DFT results

amorphous In-Ga-Zn-O (In:Ga:Zn = 5:1:3), In atom (bonded to 4 O and 1 H; to 6 O without the defect; 1.84 Å from the defect) at interstitial H (charge -1; as H on metal; nearest metals Zn at 1.7 Å, In at 1.8 Å, Zn at 2.6 Å, Zn at 3.1 Å and Ga at 3.2 Å) by HSE06 on r²SCAN geometries (remark: such values missed their lab check, which had only other elements; a learned potential made the glass; usually not the lowest form at this charge) => ¹¹⁵In NMR quadrupolar coupling parameter C_Q 115 MHz
wurtzite ZnO in P63mc, Al on Zn's site next to N on O's site, charge 0 by r2SCAN (remark: such values missed their lab check) => O 1s ΔBE (initial state, defective minus perfect crystal, 3-atom average at 2.3 Å from the defect center) 0.29 eV, initial-state O 1s core-level binding energy shift relative to the pristine crystal for an atom 3.1 Å from the defect center -0.13 eV
α-PbO2-type TiO2 with 2 Nd for Ti and 1 O vacancy in 16 formula units, lowest arrangement found, stress-free by PBEsol (remark: the same calculation in r2SCAN+rVV10 missed its lab check; the rutile cell is partly reconstructed; the rutile cell can't hold a distortion that may lower it; the α-PbO2-type cell is partly reconstructed; these methods wrongly put other TiO2 phases below rutile; the α-PbO2-type cell's phonons weren't tested) => total-energy difference (this phase minus rutile) -88.3 meV per formula unit
wurtzite GaN in P63mc, interstitial N, net spin 1 μB at charge +2 and 2 μB at charge +1 by HSE06 => trap level Et − Ev (+/2+) 0.34 eV, trap depth Ec − Et (+/2+) 2.87 eV
clean Si(001)-2×1, with its top layer of Ge, reaction SiH3CH3(g) → SiH2CH3* + H* (dissociative adsorption) at the two atoms of one dimer (bare Ge and bare Ge), 2.36 nm² cell by transition-state theory on HSE06-D3(BJ)//r²SCAN+rVV10 (remark: r2SCAN+rVV10 missed its lab check on barriers) => log10 of the rate in s⁻¹ per unoccupied site for gas-phase reactant at 1 Torr crossing the barrier at 400 °C 1.3, log10 of the rate in s⁻¹ per unoccupied site for gas-phase reactant at 1 Torr crossing the barrier at 600 °C 1.5, log10 of the rate in s⁻¹ per unoccupied site for gas-phase reactant at 1 Torr crossing the barrier at 800 °C 1.7, log10 of the rate in s⁻¹ per unoccupied site for gas-phase reactant at 1 Torr crossing the barrier at 1000 °C 1.9, log₁₀ of the first-order rate constant for reaction from the adsorbed state, in s⁻¹, at 400 °C 7.4, log₁₀ of the first-order rate constant for reaction from the adsorbed state, in s⁻¹, at 600 °C 8.5
fluorinated (0001)-oriented alpha-phase Al2O3, fluorine areal density 15.3×10¹⁴ cm⁻², reaction Al* + 3 F* + H2(g) → Al vacancy + AlHF2(g) + HF(g) at a top Al atom (originally bonded to 3 O and 3 F), 1.37 nm² surface cell by r²SCAN+rVV10 (remark: this method missed its lab check on which materials etch) => total reaction energy per atom removed 6.48 eV
gas-phase reaction ZnCl(NMe2) → ZnCl + NMe2 by PBE0-D3(BJ) => d_reactant(Zn-N), leaving ligand 1.789 Å, total bond order to the leaving ligand (Wiberg-Mayer analysis) 0.54, compliance-based force constant of the bond that breaks 330 N/m, net Bader charge on the leaving group in the reactant -0.50 e, electronic dissociation energy with fragments kept at their geometries in the reactant 273 kJ/mol
gas-phase reaction SnH3(OH) → SnH2 + H2O by ωB97M(2)//PBE0-D3(BJ) (remark: not checked against measurements) => ΔH‡ (298 K), one step 208.6 kJ/mol
otherwise hydrogen-covered germanium (001)-(2×1) surface, reaction SiH2Cl2(g) → SiH2Cl* + Cl* (dissociative adsorption) at the two atoms of one dimer (bare Ge and bare Ge), 2.56 nm² surface cell by r²SCAN+rVV10 (remark: this method missed its lab check on barriers) => transition-state energy relative to the adsorbed state 0.31 eV, energy of the transition state above the separated reactants -0.10 eV, activation energy for the back reaction 1.50 eV, ΔE‡_overall, largest rise from any state to a subsequent one 0.31 eV
reaction Co(CO)3(NO)(g) + SiHCl3(g) + 7/2 H2(g) → CoSi(s) + 3 CO(g) + 3 HCl(g) + NH3(g) + H2O(g) by r²SCAN+rVV10//rev-vdW-DF2 (remark: this method missed its lab check, putting depositions too far uphill) => electronic reaction energy ΔEr 0.50 eV, free energy change of the reaction at 200 °C, 1 bar of each gas -1.02 eV, free energy change of the reaction at 300 °C, 1 bar of each gas -1.39 eV, free energy change of the reaction at 400 °C, 1 bar of each gas -1.75 eV
InGaZnO4 in the amorphous phase, O atom (bonded to 1 In and 2 Ga; 2.07 Å from the defect) at an O vacancy holding two H (charge +2; as one H on metal and a hydroxyl; the missing O was bonded to 1 Ga and 3 Zn; nearest metals Zn at 1.8 Å, Zn at 1.9 Å, Zn at 2.7 Å, Ga at 3.1 Å and In at 3.4 Å) by HSE06 on r²SCAN geometries (remark: such values missed their lab check; a learned potential made the glass) => ¹⁷O quadrupole coupling constant (C_Q) 5.41 MHz
dissociation of adsorbed HCN into adsorbed CH and N on Ni/Si-terminated NiSi(010) (b < a < c setting) by rev-vdW-DF2 (remark: not checked against measurements) => ΔE_rxn (species adsorbed separately) -0.76 eV
adsorbed HCOOH on an isolated S-deficient MoS2 monolayer, one out of every 16 upper-face S atoms being absent, intact molecule, surface coverage 0.72 nm^-2 by r²SCAN+rVV10 => shortest hydrogen bond donated by the adsorbate's O-H group, H···S distance 2.47 Å, largest-magnitude change in C-O bond length on adsorption (signed) -0.009 Å, largest-magnitude change in O-H bond length on adsorption (signed) 0.006 Å, largest-magnitude change in C-H bond length on adsorption (signed) 0.000 Å
conversion of adsorbed Ti(NH2)Br to adsorbed Ti(HBr)(NH) on the N/Ti-terminated TiN(100) surface by harmonic transition-state theory on RPBE//rev-vdW-DF2 => log10 of the forward rate constant in s⁻¹ at 200 °C -15.3, log10 of the forward rate constant in s⁻¹ at 300 °C -10.0, log10 of the forward rate constant in s⁻¹ at 400 °C -6.3, log₁₀ of the backward rate constant kb (s⁻¹) at 300 °C 12.0
4H-SiC:Ga (P63mc, 1.56% of C sites, [Ga] = 7.6×10²⁰ cm⁻³), periodic array of neutral dopants, site beside 4 Si (hexagonal), at the undoped r2SCAN lattice, site symmetry 3m by r2SCAN (remark: not checked against measurements; another form is close in energy, and other methods may prefer it) => mean linear strain ε_lin if the fixed-cell constraint were released 0.427 %, relative change in lattice parameter c on relaxing the cell 0.531 %, eigenstrain perpendicular to the c axis 0.375 %, linear lattice strain per unit dopant concentration 5.64 Å3, calculated strain-induced band-gap shift (dopant lattice strain only) -0.007 eV
isolated Y⁰–Bi⁰ atom pair, lowest potential curve found, separated-atom asymptote set to zero by scalar-relativistic Hartree-Fock (remark: not checked against measurements) => energy relative to the separated atoms at R = 0.35 Å 10921.2 eV, energy relative to the separated atoms at R = 0.4 Å 7533.1 eV, energy relative to the separated atoms at R = 0.45 Å 5283.1 eV, energy relative to the separated atoms at R = 0.5 Å 3789.4 eV, energy relative to the separated atoms at R = 0.6 Å 2100.6 eV, energy relative to the separated atoms at R = 0.7 Å 1244.5 eV
a parallel bilayer of PtS2 on HfS2 in AbC AbC stacking, sites lettered from the bottom, anions in capitals, strained to a common lattice by r²SCAN+rVV10 (remark: not checked against measurements) => energy of the top of the valence band measured from the vacuum level on the upper side, at 0.25 of the distance from Γ to K -6.489 eV, VBM weight on layer 1 from the bottom 20 %, VBM weight on layer 2 from the bottom 80 %, conduction band edge at M with respect to the vacuum level above the slab -5.295 eV, proportion of the conduction-band-edge state localised in layer 1 from the bottom 99 %, proportion of the conduction-band-edge state localised in layer 2 from the bottom 1 %
aqueous-phase complexation reaction TiO(SO4)(H2O)4 + HSO4⁻ + H⁺ ⇌ Ti(SO4)2(H2O)4 + H2O, ligand, in any protonation state: sulfate by ωB97M-V/SMD//B3LYP-D4 with 12 explicit outer waters (remark: not checked against measurements, and ωB97M-V/SMD's mean absolute error on binding constants is 1.8 log units) => log10(Keq) at T = 25 °C -4.1, standard molar Gibbs energy of reaction at 25 °C 23.4 kJ/mol
amorphous In-Ga-Zn-O (In:Ga:Zn = 3:1:1), In atom (with a share of the trapped electrons; neighbours O at 2.06, 2.24 and 2.25 Å; nearest metal In at 2.89 Å; 4.09 Å from the defect) at interstitial H (charge -1; as a hydroxyl; nearest metals Zn at 2.3 Å, Zn at 2.5 Å, In at 2.5 Å, In at 2.8 Å and Ga at 3.0 Å) by r2SCAN (remark: such values missed their lab check, which had only other elements; a learned potential made the glass; metals trap two of the electrons, and in HSE06 such forms are almost never as stable as charge +1; includes a lasting rearrangement of the glass) => ¹¹⁵In NMR quadrupolar coupling parameter C_Q -448 MHz, quadrupolar asymmetry parameter ηQ 0.46
layered hexagonal (held flat) Al0.75Sc0.25N with P on 8.33% of the anion sites, unstressed, disorder represented by a single Al36Sc12P4N44 quasirandom cell by r²SCAN+rVV10 (remark: not checked against measurements) => a-axis length 3.441 Å, c-axis length 4.411 Å
surface reaction C2H5_ads → C2H4_ads + H_ads on RhAl(110), Al/Rh termination by rev-vdW-DF2 (remark: this method missed its lab check) => ETS − EIS, with the adsorbed reactant as initial state 0.48 eV
isolated Ba⁰–Tl⁰ atom pair, lowest-energy state found, separate α and β spatial orbitals by scalar-relativistic r²SCAN => number of unpaired electrons (nα − nβ) at r = 0.4 Å 1, number of unpaired electrons (nα − nβ) at r = 0.45 Å 1, number of unpaired electrons (nα − nβ) at r = 0.5 Å 1, number of unpaired electrons (nα − nβ) at r = 0.6 Å 1, number of unpaired electrons (nα − nβ) at r = 0.7 Å 5, number of unpaired electrons (nα − nβ) at r = 0.8 Å 3
bare Mo(110), reaction [C5H7O2]* + Mo(cht)(CO)3 → [C5H7O2]Mo(cht)(CO)2* + CO (Mo(cht)(CO)3 = tricarbonyl(cycloheptatriene)molybdenum) at a full inhibitor layer of acetylacetone (enol) (bound by Hacac → C5H7O2* + ½ H2; 3.3 per nm²), 1.54 nm² cell, gas at 10 Pa by transition-state theory on rev-vdW-DF2//r²SCAN+rVV10 (remark: not checked against measurements; an unconfirmed saddle; with estimated vibrations) => log10 of the net turnover frequency in s⁻¹ at 150 °C, neglecting competing reactions -23.5, log10 of the net turnover frequency in s⁻¹ at 250 °C, neglecting competing reactions -19.8, log10 of the net turnover frequency in s⁻¹ at 350 °C, neglecting competing reactions -17.3
pristine Ru(0001), ordered monolayer of the carboxylic acid C3H6O2 (R-COOH → RCOO* + ½ H2, R = ethyl), packing density 4.54 molecules/nm², 2 per supercell by BEEF-vdW on rev-vdW-DF2 geometries (remark: not checked against measurements) => per-molecule reaction energy ΔEr (from the uncoated surface and gaseous reactant, ΔEr < 0 favorable) -1.15 eV, work function of the unfunctionalized surface 5.23 eV